Computed values

DFT (r2SCAN) gives orthorhombic BaMnAsP in Imm2 a density of 5.07 g/cm³, an energy above competing phases of 26 meV/atom and a cohesive energy of 3.88 eV/atom.

r2SCAN+U gives orthorhombic TiVO4 in P212121 a formation energy of -2.8 eV/atom.

hybrid DFT (HSE06) gives PdTeCl in C2/m a theoretical least direct gap of 1.95 eV.

HSEsol gives cubic NaLi2Bi in Fm-3m a volume of 20 Å³/atom.